{"compound": "monoclinic H6InGaN2F6", "space_group": "Cm, no. 8", "method": "LDA", "remark": "doubtful: it includes the strain energy of another functional's geometry", "ΔE_mix vs. Aem2 H3GaNF3 and Aem2 H3InNF3 [meV/atom]": -1.362}